HSE06 on r2SCAN geometries run on interstitial K in OH-containing a-SiO2 at one OH group per six Si, charge state q = +1, electron chemical potential at midgap, average over the cells' most stable sites (remark: not checked against measurements; the glass is a bond-switching model) finished: solution energy (against a free K atom) = -3.65 eV
DFT (r2SCAN) run on rock-salt TiN [Fm-3m], Ta on Ti's site next to a vacancy of Ti, in the lowest form on its migration path (remark: not checked against measurements) finished: lowest principal value of the elastic dipole (positive if it expands the crystal) = -1.5 eV, middle principal value of the elastic dipole (positive if it expands the crystal) = -1.1 eV, highest principal value of the elastic dipole (positive if it expands the crystal) = -0.6 eV
r2SCAN+rVV10 run on 2H-molybdenum ditelluride [P63/mmc], Sb on the Mo site (Sb_Mo) finished: distance from the Sb atom to its nearest neighbour, Te (charge +1) = 2.80 Å, displacement of the Sb atom from the lattice site (charge +1) = 0.80 Å, distance from the Sb atom to its nearest neighbour, Te (charge 0) = 2.79 Å, displacement of the Sb atom from the lattice site (charge 0) = 0.77 Å, distance from the Sb atom to its nearest neighbour, Te (charge -2) = 2.86 Å, displacement of the Sb atom from the lattice site (charge -2) = 0.42 Å
DFT-PBEsol run on substitutional Ta_Al in the a-Al2O3-based stack between TaN(001) electrodes, O excess 4.8 nm⁻², interface 1, 2.4 Å from the electrode's outermost plane, site with 4 O neighbours, 8.0×10¹³ per cm² (remark: one site in one model; includes a wider rearrangement of the stack; only its sign was checked against measurements) finished: shift of the electron barrier (positive if the effective work function rises) = 0.05 eV
DFT (r2SCAN) run on amorphous-phase Ga2O3, Ga atom (bonded to 5 O at 1.83 to 2.11 Å), quenched, defect-free, sample ID 2 (remark: such values missed their lab check; a learned potential made the glass) finished: quadrupole coupling C_Q of ⁷¹Ga = 13.4 MHz, field-gradient asymmetry η = 0.83
CCSD(T)//ωB97X-D3(BJ) run on Cl⁻ formation from gaseous CH2ClBr by electron-induced ion-pair dissociation, leaving CH2Br⁺ (remark: not checked against measurements) finished: thermochemical threshold energy at 0 K = 8.37 eV
LAK on r2SCAN geometries run on amorphous InGaZnO4 of low density (5.24 g/cm³), Zn atom (bonded to 4 O; 2.65 Å from the defect) at interstitial H (charge -1; as H on metal; nearest metals In at 1.8 Å, Zn at 2.7 Å, Zn at 2.7 Å, Ga at 2.9 Å and Ga at 3.3 Å) (remark: such values missed their lab check; a learned potential made the glass; usually not the lowest form at this charge) finished: quadrupole coupling C_Q of ⁶⁷Zn = -16.6 MHz
DFT-PBEsol run on antipolar Pbca phase of ZrO2 with Lu and Ta substituted on 12.5% and 12.5% of the cation sites, respectively, unstressed, disorder represented by a single Zr24Lu4Ta4O64 quasirandom cell (remark: not checked against measurements) finished: shortest edge of the pseudocubic cell = 5.021 Å, middle edge of the pseudocubic cell = 5.076 Å, longest edge of the pseudocubic cell = 5.242 Å
r2SCAN-D4//ωB97X-D3(BJ) run on gas-phase dissociation V(OMe)2 → V(OMe) + OCH3 (remark: not checked against measurements) finished: bond dissociation energy at 0 K = 4.63 eV
PBEsol ΔSCF on r2SCAN+rVV10 geometries run on pristine rhodium (111) substrate, surface Rh atom (bonded to 9 Rh, and to Cl and Si of the adsorbate; 0.1 Å above the adsorbate-free surface's top heavy atom) beside intact adsorbed SiCl2, surface concentration Γ = 1.01 nm⁻² (remark: its lab check passed, but had no case like this; at best metastable, as a reacted form is lower) finished: core-level Rh 3d5/2 binding energy (from the Fermi level, calibrated to one measured line) = 306.93 eV, core-level Rh 3d5/2 binding-energy shift (relative to the substrate's own line) = -0.29 eV
PBEsol + defect scattering theory run on CaSi2 (calcium disilicide) [R-3m], off-center Ca on the Si site, 6c silicon site, first neighbor another silicon atom 2.38 Å away (remark: not checked against measurements; a host atom left its site as it relaxed) finished: residual resistivity in the dilute limit (averaged over directions) = 77.6 μΩ cm per at.%
rev-vdW-DF2 run on cleavage of chlorine from surface-bound NbCl2, with NbCl and Cl both staying adsorbed, on NbSi2(10-12) terminated by silicon (remark: this method puts whole depositions too far uphill; the surface itself rearranges) finished: reaction energy (each species adsorbed separately) = -0.12 eV
rev-vdW-DF2 on r2SCAN+rVV10 geometries run on one molybdenum atom on an unsupported 1T-phase PtSe2 monolayer with one selenium vacancy on the upper side (remark: not checked against measurements; from below, a trap on the path costs more to leave; assumes that the spin changes freely) finished: barrier to pass through the sheet from where it lands (from above) = 2.50 eV
DFT (r2SCAN) run on sinoite (disilicon dinitride oxide), O-on-N antisite complexed with a Si-site vacancy (O_N–V_Si), net charge -1 e (remark: such values missed their lab check) finished: initial-state N 1s binding-energy shift from the perfect crystal (one atom 3.3 Å from the defect's centre) = 0.52 eV, initial-state N 1s binding-energy shift from the perfect crystal (one atom 3.9 Å from the defect's centre) = -0.88 eV, initial-state N 1s binding-energy shift from the perfect crystal (one atom 4.0 Å from the defect's centre) = -0.89 eV, initial-state O 1s binding-energy shift from the perfect crystal (mean over 2 atoms 4.5 Å from the defect's centre) = -0.38 eV, initial-state N 1s binding-energy shift from the perfect crystal (one atom 4.6 Å from the defect's centre) = -0.30 eV, initial-state N 1s binding-energy shift from the perfect crystal (one atom 5.0 Å from the defect's centre) = -0.39 eV
r2SCAN-D4/SMD//B3LYP-D4 run on wet chemical oxidation of the Si-Si bond in silicon (cluster model Si(SiH3)3-SiH3) by aqueous HO2⁻, 3 extra explicit H2O, [etchant] = 1 M, multistep oxidation, not the lowest path found (remark: this method missed its lab check; a structure keeps a stray imaginary mode) finished: Gibbs energy barrier at 25 °C (largest rise from the reactants or any minimum reached first) = 35.4 kJ/mol
rev-vdW-DF2 run on Ag_Ta in the outermost atomic layer of Ta(110) finished: height of Ag above the clean surface's top atoms = 0.07 Å, displacement of Ag from the lattice site = 0.07 Å, distance from Ag to the nearest Ta = 2.85 Å, Bader charge of Ag = -0.77 e, largest displacement of a host atom = 0.09 Å
r2SCAN+rVV10 run on vacuum-separated Hf0.5Zr0.5O2 (110) slab containing 2 cation planes and constructed from the tetragonal structure (space group P42/nmc), 2 O replaced (2 F for each) per 26 Å² surface cell per side, layer-by-layer Hf/Zr ordering, indices of the 3.6 × 3.6 × 5.2 Å bulk cell (remark: not checked against measurements; the film left that phase as it relaxed, and what it became depends on the search; the k-mesh can miss a band edge) finished: ionisation energy (mean of both faces) = 7.83 eV, electron affinity (mean of both faces) = 3.15 eV, theoretical band gap (counting any surface states) = 4.69 eV
DD-PBE0 on HSE06 geometries run on rutile tin dioxide [P42/mnm], Sn-site vacancy (V_Sn), charge -3, spin 1/2, about C1 symmetry, nucleus: O with 3 Sn at 2.07 to 2.08 Å, 2.61 Å from the atom with the most spin finished: isotropic ¹⁷O hyperfine coupling a = -13.2 MHz, axial ¹⁷O hyperfine coupling b (A∥ = a + 2b) = -12.2 MHz, quadrupole coupling eQVzz/h of ¹⁷O = 5.76 MHz, net spin on the atom (in its Voronoi cell) = 0.065 electrons
ωB97M-V//ωB97X-D3(BJ) run on the gas-phase dissociative ionization e⁻ + AlCpCl → AlCp⁺ + Cl + 2 e⁻ (remark: not checked against measurements) finished: thermochemical threshold energy at 0 K = 10.34 eV
rev-vdW-DF2 run on SiH2 adsorbate on Ru(10-11) (remark: some starts fell apart, so it may be short-lived) finished: shortest bond from adsorbate Si to surface Ru = 2.37 Å, shortest bond from adsorbate H to surface Ru = 1.71 Å, longest Si-H bond length within the adsorbate = 1.81 Å
DFT (LDA) run on wurtzite Al0.83Sc0.17N with Gd on 4.17% of the cation sites, stress-free, one quasi-random Al38Sc8Gd2N48 cell, uniform polarization reversal through the layered hexagonal structure finished: spontaneous polarization (half the charge switched along c) = 121.1 μC/cm²
HISS run on diamond cubic silicon, substitutional Ga complexed with interstitial C (Ga_Si–C_i), net spin moment: 0 μB for charge +1, 1 μB for charge 0, metastable defect configuration for charge 0 (remark: it has rearranged away from the named sites; such values missed their lab check) finished: vertical photoionization energy (electron release from charge 0) = 0.78 eV, vertical emission energy if radiative (hole capture at charge 0) = 0.64 eV
r2SCAN+rVV10//rev-vdW-DF2 run on HfSi [Pnma], (111) surface, outer planes as cut: Si/Hf/Hf/Si at depths of 0.0/0.3/0.6/0.9 Å, axes: 6.9 × 3.8 × 5.2 Å (remark: not checked against measurements) finished: surface energy = 2.52 J/m²
ωB97M-V/C-PCM//B3LYP-D4 run on the aqueous cleavage of the Si-N bond of Si(OSiH3)2(NH2)-NHSiH3 (a cluster model of silicon oxynitride) by water, 3 further explicit waters, in pure water, associative path (remark: this method missed its lab check; ωB97M-V's Si-N barriers are far below those from measured etch rates) finished: Gibbs energy barrier at 25 °C (largest rise from the reactants or any minimum reached first) = 93.7 kJ/mol, log10 of the Eyring rate per bond in s⁻¹ (25 °C, in pure water) = -3.6